Calculated properties

r2SCAN meta-GGA gives AuBe5-type GdCu5 an electrons per atom (filled shells, Gd 5d) of 2.7, a band centre from the Fermi level (filled shells, Gd 5d) of -2.76 eV, an electrons per atom (filled shells, Gd 4f) of 7.1, a band centre from the Fermi level (filled shells, Gd 4f) of -4.94 eV, an electrons per atom (filled shells, Cu 3d) of 9.7 and a band centre from the Fermi level (filled shells, Cu 3d) of -3.07 eV.
r2SCAN meta-GGA predicts that SrAu2In6 [P4/mmm] has an interband ε2 (0.5 eV) of 77, an interband ε2 (0.75 eV) of 92, an interband ε2 (1 eV) of 78, an interband ε2 (1.25 eV) of 55, an interband ε2 (1.5 eV) of 38 and an interband ε2 (2 eV) of 19.
r2SCAN+U predicts that Cr2P3TeO12 [Cc] has a density of 3.76 g/cm³.
r2SCAN+rVV10 gives La2PtAs [Cmcm] a nearest neighbours (La–As) of 3.00 Å and a nearest neighbours (Pt–Pt) of 3.03 Å.
r2SCAN+U gives Ca2CoTaO6 [P21/m] an electron mass (along b) of 20 m_e, an electron mass (at 15° from c) of 25 m_e and an electron mass (at 15° from the normal to the bc plane) of 32 m_e.
r2SCAN+rVV10 shifted to the HSE06 gap predicts that C20H14CdN16S2 [P-1] has a refractive index at long wavelengths of 1.85, an electronic permittivity of 3.42, a refractive index at 589 nm of 1.90, a birefringence at long wavelengths of 0.351, a birefringence at 589 nm of 0.388 and a Abbe number of 22.
r2SCAN meta-GGA predicts that Ba2PdAu3Al4 [P-4m2] has a unscreened plasma energy of free electrons of 4.21 eV, a least unscreened plasma energy over polarisations of 3.23 eV, a lowest plasmon of 10.14 eV, a plasmonic quality −ε1/ε2 at 633 nm of 0.70, a sunlight absorbed by an opaque piece of 33 % and a daylight through a 10 nm film of 30 %.
r2SCAN+U+rVV10 gives FeThCl6 [C2/c] a field gradient Vzz (Fe) of 20.0 ×10²¹ V/m², a field gradient's asymmetry (Fe) of 0.12, a field gradient Vzz (Th) of 15.2 ×10²¹ V/m², a field gradient's asymmetry (Th) of 0.11, a quadrupole coupling size (Th) of 1146 MHz and a highest NQR line (Th) of 343 MHz.